First-principles data

* NbNiAl in Amm2: GGA-PBE magnetization M 0.00 Bohr magnetons per atom
* FeCo in R-3m, No. 166: GGA-PBEsol magnetization M 2.10 Bohr magnetons per atom; vs experiment: FeCo (CuZn type, Pm-3m): saturation moment per atom = 2.35 μB (0 K, ordered state)